r2SCAN+rVV10 run on PbS3Te [Pnma] finished: calculated density = 5.82 g/cm^3, energy above the convex hull of competing phases = 12 meV atom⁻¹, E_coh per atom = 3.22 eV/atom
r2SCAN run on MnNi2Zn [Fm-3m] finished: calculated density = 8.30 g/cm^3, energy above the convex hull of competing phases = -7 meV atom⁻¹, E_coh per atom = 3.78 eV/atom, density of states at the Fermi level = 0.25 per eV per atom
r2SCAN run on MnO2 [I4_1/amd] finished: calculated density = 4.75 g/cm^3, energy above the convex hull of competing phases = 88 meV atom⁻¹, E_coh per atom = 4.89 eV/atom; vs experiment: MnO2 (pyrolusite, P42/mnm): density 5 g/cm³ (specific gravity); MnO2 (tetragonal, P42/mnm): cohesive energy 4.4716 eV per atom (0 K)
r2SCAN run on RbHP2O6 [Cc] finished: calculated density = 4.38 g/cm^3, energy above the convex hull of competing phases = 342 meV atom⁻¹, E_coh per atom = 4.49 eV/atom